Simulation summary

BiGaTeO6 (P312) by r2SCAN meta-GGA → highest zone-centre line's slope with pressure 4.57 cm⁻¹ per GPa, highest zone-centre line's Grüneisen parameter 0.95, highest Raman-active line's slope with pressure 4.57 cm⁻¹ per GPa, least Grüneisen parameter of a zone-centre line above 50 cm⁻¹ 0.20, bulk modulus under hydrostatic pressure 147 GPa, highest vibration at Γ, without the longitudinal shift 705 cm⁻¹
V₃GaO₉ (C2/c) by r2SCAN+U → highest zone-centre line's slope with pressure 3.32 cm⁻¹ per GPa, highest zone-centre line's Grüneisen parameter 0.14, highest Raman-active line's slope with pressure 3.32 cm⁻¹ per GPa, least Grüneisen parameter of a zone-centre line above 50 cm⁻¹ -1.33, bulk modulus under hydrostatic pressure 42 GPa, highest vibration at Γ, without the longitudinal shift 1043 cm⁻¹
ZrBe13 (Fm-3c) by r2SCAN meta-GGA → highest zone-centre line's slope with pressure 6.76 cm⁻¹ per GPa, highest zone-centre line's Grüneisen parameter 1.13, highest Raman-active line's slope with pressure 7.33 cm⁻¹ per GPa, least Grüneisen parameter of a zone-centre line above 50 cm⁻¹ 0.80, bulk modulus under hydrostatic pressure 127 GPa, highest vibration at Γ, without the longitudinal shift 757 cm⁻¹
AlTa₂C MAX phase by r2SCAN meta-GGA → highest zone-centre line's slope with pressure 3.26 cm⁻¹ per GPa, highest zone-centre line's Grüneisen parameter 1.02, highest Raman-active line's slope with pressure 1.51 cm⁻¹ per GPa, least Grüneisen parameter of a zone-centre line above 50 cm⁻¹ 1.00, bulk modulus under hydrostatic pressure 209 GPa, highest vibration at Γ, without the longitudinal shift 667 cm⁻¹